When Ga4P2AsSb (R3m) is calculated with PBE0, the calculated band gap is 0.83 eV.

When YSc3O6 (R3) is calculated with LDA (remark: doubtful: it includes the strain energy of another functional's geometry), the formation enthalpy is -3.85 eV/atom.

We ran GGA-PBEsol on a (11-20)-oriented surface of ferroelectric LiTaO3 (R3c) (7.7 Å film) and found that its E_vac − E_CBM is 3.89 eV.

We ran GGA-PBE on a (11-20)-oriented surface of wurtzite GaSb (P63mc) (8.8 Å film) and found that its average nearest-neighbor distance is 2.663 Å, its film thickness t from the outermost nuclear positions is 7.056 Å and its separation of the closest pair of atoms is 2.645 Å.

We ran r²SCAN on a neutral K vacancy in hieratite (K2SiF6) (36-atom cell, from the pure elements) and found that its ΔE_f is 7.88 eV.

When a (100)-oriented surface of CsNa2BO3 (Pmmn) (11.7 Å film) is calculated with GGA-PBE, the average nearest-neighbor distance is 1.876 Å, the film thickness t from the outermost nuclear positions is 10.57 Å and the separation of the closest pair of atoms is 1.379 Å.

When an Al dopant on a Sn site (site 1 of 2) in SnGeSiN4 (Pm) (1 in 4) is calculated with HSE (remark: doubtful: the k-mesh, or the interpolation on it, may be too coarse), the total spin moment m_s of the cell is 0.000 μB and the maximum site-projected spin moment is 0.208 μB.

When a (110)-oriented surface of Fe3NiB2 (Fmm2) (3.6 Å film) is calculated with LDA (remark: doubtful: it includes the strain energy of another functional's geometry), the E_surf is 3.25 J m-2.